Computed values

crystal & symmetry & theory & result \\
\hline
Pd2Pa3Si4 & #12 & r2SCAN meta-GGA & Fermi-level DOS including spin-orbit effects 0.94 per eV per atom \\
stannous sulfate & #2 & r²SCAN+rVV10 & bulk modulus K 29 GPa \\
FeMn22C6 & #225 & r2SCAN meta-GGA & formation energy 0.02 eV atom⁻¹ \\
MgAg2CaCl6 & #146 & HSE06 hybrid DFT & calculated E_g^dir 4.44 eV; calculated E_g (with SOC) 4.37 eV \\
RbEr(SeO3)Cl2 & P21/c & r2SCAN meta-GGA & V/N 23.7 Å³/atom \\
SnMgCu2Te4 & #82 & r²SCAN+rVV10 shifted to the HSE06 gap & calculated absorption onset energy minus bandgap 0.10 eV; E_onset (direct absorption, α = 10/μm) 1.43 eV; absorption coefficient at 589 nm from direct transitions 24 per μm; ideal solar cell efficiency for a 0.5 μm thick absorber with direct absorption only 21.2 % \\
BaWO6Se & #14 & r2SCAN meta-GGA & average partial charge on barium by Bader partitioning 1.71 e; average partial charge on tungsten by Bader partitioning 3.02 e; average partial charge on selenium by Bader partitioning 2.11 e; average partial charge on oxygen by Bader partitioning -1.14 e \\
Zr2As2TeS & #44 & r2SCAN meta-GGA & formation energy -1.13 eV atom⁻¹ \\
Ni3Sb & #59 & r2SCAN meta-GGA & unscreened plasma frequency 4.99 eV; rms band velocity at the Fermi level 4.12 ×10⁵ m/s; bulk resistivity × electron mean free path 8.77 ×10⁻¹⁶ Ω m²; lowest plasma frequency ω_p 4.18 eV; maximum Drude plasma frequency 5.79 eV; ρλ along the most favorable axis 6.76 ×10⁻¹⁶ Ω m² \\
PtSmAs & #194 & r2SCAN meta-GGA & EFG V_zz (As) -10.7 ×10²¹ V/m²; η_Q(As) 0.00; modulus of the arsenic nuclear quadrupole coupling e²Qq/h 80.2 MHz; position of the highest-frequency peak in the arsenic NQR spectrum 40.1 MHz \\
Sn2Zr6P & #189 & r2SCAN meta-GGA & CIELAB lightness 76; a* 7; CIELAB yellow-blue coordinate b* 7; metric chroma C*_ab 10 \\
Al4FeY & #51 & r2SCAN meta-GGA & calculated band-gap energy 0.00 eV \\
cadmium selenate & #31 & r2SCAN meta-GGA & number of 4d electrons per cadmium atom in filled states 9.9; Cd 4d-band center vs. VBM (occupied states) -5.76 eV; number of 4p electrons per selenium atom in filled states 1.4; Se 4p-band center vs. VBM (occupied states) -5.17 eV; number of 2p electrons per oxygen atom in filled states 4.9; O 2p-band center vs. VBM (occupied states) -2.17 eV \\
ZnHgRb2F6 & #225 & r2SCAN meta-GGA & formation energy -2.50 eV atom⁻¹ \\
Zn3Ni8Zr & #156 & r2SCAN meta-GGA & J_s 0.15 T; spin polarization P at the Fermi energy -42 % \\
AuCu2Mg8 & #12 & r2SCAN meta-GGA & ħω_p (intraband, unscreened) 6.49 eV; smallest principal value of unscreened ħω_p 5.81 eV; first (lowest) plasmon energy 10.75 eV; plasmonic quality factor −ε_1/ε_2 at 633 nm 1.6; opaque-surface solar absorptance α_sol 19 %; daylight transmission at 10 nm thickness 23 % \\
ZnRh4La2As3 & #115 & r2SCAN meta-GGA & V/N 18.4 Å³/atom \\
Li2PbPuSe4 & P2/m & r2SCAN meta-GGA & electron effective mass at 6° from the a axis 11 m0; effective electron mass at 6° to the ab-plane normal 11 m0; conduction-band effective mass along b 19 m0 \\
C13H11FO4 & #2 & r²SCAN+rVV10 & energy separation ΔE to the next valence band 0.01 eV \\
AlZn2Sr & #62 & r2SCAN meta-GGA & electronic density of states at the Fermi level N(E_F) 0.38 per eV per atom \\
PtGeSe & #14 & HSE06 hybrid DFT & calculated band-gap energy 0.27 eV \\
GaPt3Y2Ge4 & #115 & r2SCAN meta-GGA & number of 4p electrons per gallium atom in filled states 2.2; DOS-weighted average of E − E_F over occupied Ga 4p states -4.95 eV; number of 4s electrons per germanium atom in filled states 1.4; DOS-weighted average of E − E_F over occupied Ge 4s states -9.46 eV; number of 4p electrons per germanium atom in filled states 2.9; DOS-weighted average of E − E_F over occupied Ge 4p states -4.19 eV \\
Pt3Na4O8 & #166 & r²SCAN shifted to the HSE06 gap & E_onset (direct absorption, α = 1/μm) 2.94 eV; calculated absorption onset energy minus bandgap 0.09 eV; E_onset (direct absorption, α = 10/μm) 4.19 eV; absorption coefficient at 589 nm from direct transitions 0.00 per μm; ideal solar cell efficiency for a 0.5 μm thick absorber with direct absorption only 4.2 % \\
PuU4O10 & #166 & r²SCAN+U & Fermi-level DOS projected onto U 6d orbitals (per eV per U atom) 0.007; Fermi-level DOS projected onto U 5f orbitals (per eV per U atom) 0.29; Fermi-level DOS projected onto Pu 6d orbitals (per eV per Pu atom) 0.015; Fermi-level DOS projected onto Pu 5f orbitals (per eV per Pu atom) 1.17; Fermi-level DOS projected onto O 2p orbitals (per eV per O atom) 0.027 \\
ZrNaCsSe3 & #63 & r²SCAN+rVV10 & average partial charge on cesium by Bader partitioning 0.82 e; average partial charge on sodium by Bader partitioning 0.85 e; average partial charge on zirconium by Bader partitioning 1.99 e; average partial charge on selenium by Bader partitioning -1.22 e \\
Ga3Mn3V2 & #71 & r2SCAN meta-GGA & number of 3d electrons per vanadium atom in filled states 4.0; DOS-weighted average of E − E_F over occupied V 3d states -1.73 eV; number of 3d electrons per manganese atom in filled states 5.7; DOS-weighted average of E − E_F over occupied Mn 3d states -2.91 eV; number of 4s electrons per gallium atom in filled states 1.2; DOS-weighted average of E − E_F over occupied Ga 4s states -7.27 eV \\
SnK2SbH & #11 & r²SCAN+rVV10 & formation energy -0.42 eV atom⁻¹ \\
Al6MnTi & #123 & r2SCAN meta-GGA & interband contribution to ε_2 at 3 eV 22; interband contribution to ε_2 at 5 eV 15 \\
C15H16F3NO4 & #2 & r²SCAN+rVV10 & formation energy -0.44 eV atom⁻¹ \\
huntite-type neodymium gallium borate & - & r2SCAN meta-GGA & DOS effective mass m_d* of the conduction band 0.63 m0; N_c at 300 K 1.2e+19 cm^-3; energy difference between the first and second conduction bands 0.56 eV; m_h 5.3 m0; hole density-of-states effective mass 7.0 m0; effective density of states in the valence band at 300 K 4.7e+20 cm^-3 \\
YPtGa3 & I4mm & r2SCAN meta-GGA & electronic density of states at the Fermi level N(E_F) 0.38 per eV per atom \\
cadmium hydroxychloride & #186 & r²SCAN+rVV10 & number of 4d electrons per cadmium atom in filled states 10; Cd 4d-band center vs. VBM (occupied states) -6.11 eV; number of 2p electrons per oxygen atom in filled states 5.2; O 2p-band center vs. VBM (occupied states) -2.71 eV; number of 1s electrons per hydrogen atom in filled states 0.3; H 1s-band center vs. VBM (occupied states) -5.23 eV \\